First-principles data

Formula  Case  Functional  Electron work function [eV]
Ta₆C₅Si  thin film exposing the (100) face, t_film ≈ 10 Å, surface ∥ parent {110}_cubic  PBE  3.92